DFT results

At the r²SCAN level, a Σ13(510) grain boundary in Mo with substitutional O at the loose site shows a segregation energy per point defect of -0.81 eV and a volume expansion per unit boundary area of 1.26 Å.
According to r²SCAN, the C-decorated Mo Σ5(310) grain boundary (2-fold cell, one C atom in interstitial void 1 and one in void 2) has a segregation energy per point defect of -2.04 eV, a specific grain-boundary energy of -0.24 J m⁻² and a volume expansion per unit boundary area of 0.596 Å.